First-principles data

We ran DFT-HSE06 on GaGe4As (P3m1) and found that its computed smallest direct gap is 0.98 eV.